Simulation summary

Q: What does rev-vdW-DF2 give for Re5 adsorbed on single-layer 1T-PtSe2 (putative global minimum, unreacted with the surface) (remark: the same calculation in r2SCAN+rVV10 missed its lab check; rests on an intact structure that is metastable against reacting with the surface)?
A: The binding energy per atom against isolated adatoms (positive if bound) is 2.43 eV, the energy per atom relative to the bulk metal is 3.15 eV and the binding energy per atom against free atoms (positive if bound) is 4.93 eV.

Q: What does DFT (r2SCAN) give for a Ga atom (bonded to 4 O; to 5 O without the defect; 2.40 Å from the defect) at an O vacancy (charge 0; the missing O was bonded to 3 Ga and 1 Zn; nearest metals Ga at 1.4 Å, Ga at 1.8 Å, Ga at 2.4 Å, Zn at 2.5 Å and Ga at 3.7 Å) in non-crystalline In–Ga–Zn oxide with [In]:[Ga]:[Zn] = 1:4:1 (remark: not checked against measurements; a learned potential made the glass; with the core hole its sign may differ)?
A: The initial-state Ga 1s binding-energy shift (relative to its element's mean in the defect-free film) is 0.06 eV and the initial-state Ga 1s binding-energy shift (relative to the same atom without the defect) is 0.10 eV.

Q: What does optB86b-vdW on r²SCAN geometries give for Sb diffusion via vacancies in NbC (niobium monocarbide) (space group #225) (Nb-site substitutional–vacancy pair, vacancy also on the Nb site) (remark: not checked against measurements; activation energies built on it missed their lab check)?
A: The migration barrier (in all three dimensions) is 4.88 eV and the top of the highest hop in which the guest moves (above the lowest guest-vacancy pair) is 2.54 eV.

Q: What does HISS give for interstitial hydrogen near the interface between nitrided SiO2 and 4H-SiC(11-20) (2.1 Å into the amorphous SiO2 from interface 1, bonded to 1 N at charge +1, bonded to 1 Si at charge -1, Fermi level at the VBM of 4H-SiC, against H2 molecules) (remark: one site in one model; its rebonding leaves an atom further out short of a bond; not checked against measurements)?
A: The formation energy (charge 0) is 2.02 eV.